Simulation summary

| crystal | case | functional | remark | enthalpy of reaction at 298 K [eV] |
|---|---|---|---|---|
| reaction 2 AlH3(N(CH3)3)(g) + MoI4(g) → Mo(s) + 2 AlHI2(g) + 2 N(CH3)3(g) + 2 H2(g) | - | ωB97M-V with measured sublimation enthalpies | this method missed its lab check | -3.06 |
| reaction Ru(CH3)Cp(CO)2(g) + chd(g) → Ru(s) + C6H6(g) + CpH(g) + 2 CO(g) + CH4(g) | chd: 1,3-cyclohexadiene | ωB97M-V with measured sublimation enthalpies | this method missed its lab check | -0.33 |
| reaction Rh(CH2CHCHCH2)Cp(g) + 25/2 H2(g) → Rh(s) + 9 CH4(g) | - | ωB97M(2) with measured sublimation enthalpies | the same calculation in ωB97M-V missed its lab check | -9.74 |